DFT results

- bixbyite diindium trioxide, osmium dopant on an indium site, in its lowest form at each charge: DFT (r2SCAN) (remark: the supercell may bias an open shell's anisotropy; not checked against measurements) lowest principal value of the elastic dipole (positive if it expands the crystal) (charge +3, Fermi level at the valence band top) 0.0 eV, middle principal value of the elastic dipole (positive if it expands the crystal) (charge +3, Fermi level at the valence band top) 0.5 eV, highest principal value of the elastic dipole (positive if it expands the crystal) (charge +3, Fermi level at the valence band top) 1.9 eV
- single Ga atom on freestanding single-vacancy (SV) graphene, one C atom removed, at the transition state for passing through: r2SCAN+rVV10 distance from the sheet's mid-plane 0.06 Å, Bader charge of Ga 1.31 e, shortest Ga-C distance 1.74 Å, deformation energy of the sheet 2.17 eV
- interstitial hydrogen in amorphous indium gallium zinc oxide (In:Ga:Zn = 1:3:2), charge -1, as a hydroxyl whose O is bonded to Ga at 1.92 Å, Ga at 1.95 Å, with the next O 2.3 Å from H: DFT (r2SCAN) (remark: a learned potential made the glass; this method's wavenumbers just missed their lab check) harmonic O-H stretch wavenumber 3584 cm-1, O-H bond length 0.975 Å, Bader charge of H 0.61 e
- gas-phase reaction InMe2(OiPr) → InHMe2 + Me2CO: transition-state theory on CCSD(T)//PBE0-D3(BJ) (remark: not checked against measurements) log10 of the high-pressure rate constant in s⁻¹ (200 °C) 1.0, log10 of the high-pressure rate constant in s⁻¹ (300 °C) 3.2, log10 of the high-pressure rate constant in s⁻¹ (400 °C) 4.7
- Ni(110) surface carrying 8.8 adsorbed hydrogen atoms per nm², with no termination before adsorption, reaction H(g) → H(surface), 0.68 nm² cell: rev-vdW-DF2//r2SCAN+rVV10 (remark: r2SCAN+rVV10 missed its lab check; its electronic state is in doubt) mean reaction energy (from zero up to this coverage) -2.85 eV
- gaseous IrCp(CO), name: carbonyl(cyclopentadienyl)iridium: r2SCAN-D4//ωB97X-D3(BJ) (remark: not checked against measurements) anion vertical detachment energy 1.73 eV
- the gas-phase dissociation Zn(iBu)⁺ → Zn + iBu⁺ (rearranged): ωB97M-V//ωB97X-D3(BJ) (remark: not checked against measurements; unsure, as CCSD(T) disagrees) dissociation energy at 0 K 0.12 eV
- monoclinic zirconium(IV) oxide (space group P2_1/c), rhenium dopant on a zirconium site, net spin 0 μB at charge +3 and 1 μB at charge +2: hybrid DFT (HSE06) transition level above valence band (+3/+2) 1.45 eV, transition level below conduction band (+3/+2) 3.84 eV